Crystal; Case; Theory; Remark; Core-level Al 2p binding energy (from the Fermi level, calibrated to one measured line) [eV]
amorphous Ta2O5 layer between (001)-oriented TiN electrodes with an additional 5.2 oxygen atoms per square nanometre; "added Al atom (bonded to 1 O at 1.79 Å and 4 N at 2.09 to 2.15 Å; 0.3 Å outside the electrode's outer plane) at Al on Ti's site (0.3 Å outside the electrode's outer plane) in a stack"; LAK ΔSCF on r²SCAN geometries; "atoms' shifts narrowly missed their lab check; one small model of the interface; the oxide's binding energies are probably too high"; 74.53
amorphous Al2O3 between Mo(110) electrodes; "Al atom (bonded to 4 O at 1.75 to 1.82 Å; 3.1 Å into the amorphous Al2O3 from the electrode's outer plane) in a stack"; LAK ΔSCF on r²SCAN geometries; "atoms' shifts narrowly missed their lab check; one small model of the interface; the stack has a lower, rebuilt form; the oxide's binding energies are probably too high"; 75.32